{"formula": "ordered Ba0.5Sr0.5F2", "sg": "Pmn21, no. 31", "case": "neutral Vac_{F} (next to 3 Ba and 1 Sr), 24-atom supercell", "xc": "PBE+D3(BJ)", "calculated width of the largest electronic gap close to EF [eV]": 5.494, "calculated occupied-unoccupied gap [eV]": 0.000}